DFT results

O vacancy whose neighbors include 2 N in place of 2 O, near the interface of a-HfO₂ on a-In₂O₃, 2.0 Å into the amorphous HfO2 from interface 1 by TASK (remark: one site in one model; a metastable level in HSE06; a nearby site is lower; a lower state of another sort isn't counted; includes a wider rearrangement of the stack; an unsure charge correction; the same calculation in HSE06 missed its lab check) -> (+5/+4) charge transition level above the a-In₂O₃ VBM 0.98 eV